First-principles data

amorphous In-Ga-Zn-O (In:Ga:Zn = 5:1:6), In atom (neighbours O at 2.04, 2.05 and 2.31 Å; H at 2.13 Å; nearest metal Zn at 2.97 Å; 2.1 Å from the defect) with the most spin in its sphere at an O vacancy holding one H (charge 0; as H on metal; the missing O was bonded to 1 In, 1 Ga and 1 Zn; nearest metals Ga at 2.0 Å, In at 2.1 Å, Zn at 2.5 Å, Zn at 3.3 Å and Zn at 3.7 Å) by HSE06 on r²SCAN geometries (remark: a learned potential made the glass; it may ionize in a larger cell; this form is never the stable one in HSE06) → spin-up minus spin-down s-electron count in the atomic PAW sphere 0.187 electrons, p component of the local spin magnetization in the PAW sphere 0.099 electrons, atomic d spin population ρ_d within the PAW radius -0.001 electrons
low-density a-InGaZnO₄ (ρ = 5.24 g/cm³), Zn atom (neighbours O at 1.87 and 1.91 Å; nearest metal In at 2.91 Å; 1.84 Å from the defect) at an O vacancy with one H 3.8 Å away (charge 0; as H on metal; the missing O was bonded to 1 In and 2 Zn; the metals nearest to the vacant site are Zn at 1.8 Å, In at 1.9 Å, Zn at 2.1 Å, Zn at 2.5 Å and Zn at 3.2 Å) by DFT-r2SCAN (remark: a learned potential made the glass; this form is never the stable one in HSE06) → spin-up minus spin-down s-electron count in the atomic PAW sphere 0.044 electrons, p component of the local spin magnetization in the PAW sphere 0.046 electrons, atomic d spin population ρ_d within the PAW radius 0.010 electrons